According to optB86b-vdW, bismuth dioxide (C2/c) has a ΔE_f of -1.13 eV/atom.
According to r2SCAN+rVV10, Ba2SiTe2S2 (P2_1/m) has a ΔE_f of -1.63 eV/atom.
At the r2SCAN meta-GGA level, Ti4PN2 (Cmcm) shows a ΔE_f of -1.60 eV/atom.
At the optB86b-vdW level, ScSbS3 (P2_1/m) shows a ΔE_f of -1.14 eV/atom.
According to r2SCAN+rVV10, the hafnium zinc nitride Hf4ZnN2 (R-3m) has a ΔE_f of -1.24 eV/atom.
At the r2SCAN meta-GGA level, the calcium platinum iridium oxide Ca2PtIrO6 (P2_1/c) shows a ΔE_f of -1.80 eV/atom.
According to r2SCAN meta-GGA, Cu7InP16 (P1) has a ΔE_f of -0.09 eV/atom.
At the rev-vdW-DF2 level, Po(NS)(NS2)7(AsF6)8 (Cm) shows a ΔE_f of -1.45 eV/atom.